BN (F-43m), Mn on B's site, charge 0, spin 2, about D2d symmetry, nucleus: B with 4 N at 1.50 to 1.58 Å, 2.63 Å from the atom with the most spin, mean of 4 alike by r²SCAN on HSE06 geometries (remark: the ground state is unsure; in a test radical the isotropic part was over 25% off the all-electron value) → isotropic ¹¹B hyperfine coupling constant 2.62 MHz, A_dip(¹¹B) (A∥ = A_iso + 2A_dip) 1.23 MHz